{"compound": "BaFeO4", "space_group": "I41/a", "method": "DFT-r2SCAN", "max. atomic moment [Bohr magnetons]": 1.28, "spontaneous magnetization [T]": 0.00, "energy gain of the FM state over the most stable alternative spin configuration [meV per magnetic atom]": -7}